Calculated properties

According to r2SCAN, Ra2PbFeO6 (P4mm) has a volume of 14.9 Å³ per atom.

According to r2SCAN+U, CsCoO2 (#5) has a density of 5.15 g/cm³ and an energy above competing phases of 30 meV/atom.

At the r2SCAN level, RuBeSi (#63) shows a magnetic moment of 0.00 μB per atom.

At the r2SCAN level, Zr2Hg3Cd3 (#166) shows a shear modulus of 29 GPa and a Young's modulus of 79 GPa.

At the r2SCAN+rVV10 level, beryllium polyphosphate (#12) shows a magnetic moment of 0.00 μB per atom.

At the r2SCAN level, CuCo2S3 (Cc) shows a formation energy of -0.39 eV per atom.

At the r2SCAN+U level, CoP4O11 (P21/c) (remark: the magnetic order is undecided) shows a magnetic moment of 0.19 μB per atom.

According to r2SCAN, MnVO3 (#9) has a formation energy of -2.36 eV per atom.